Simulation summary

We ran transition-state theory on HSE06-D3(BJ)//r2SCAN+rVV10 on H2 adsorbed on amorphous WO3 with 4.1 OH per nm² (a model of tungsten's native oxide), carrying the product of Mo(CO)6 → Mo(CO)5* + CO (1.46 nm² cell) (remark: not checked against measurements; one patch of a glass that a learned potential made; the precursor's own reaction is doubtful) and found that its Arrhenius E$_{des}$ for intact molecular desorption at 250 °C is 0.04 eV, its lg(k$_{des}$/s⁻¹), molecular desorption, T = 150 °C is 12.3, its lg(k$_{des}$/s⁻¹), molecular desorption, T = 250 °C is 12.4, its lg(k$_{des}$/s⁻¹), molecular desorption, T = 350 °C is 12.5 and its lg(k$_{des}$/s⁻¹), molecular desorption, T = 450 °C is 12.5.
When the gas-phase reaction [LuF3]2 → 2 LuF3 is calculated with a collision-limit estimate on ωB97M-V//PBE0-D3(BJ) (remark: not checked against measurements), the log10(k∞,max/s⁻¹) at 200 °C is -10.9, the log10(k∞,max/s⁻¹) at 300 °C is -5.7 and the log10(k∞,max/s⁻¹) at 400 °C is -2.1.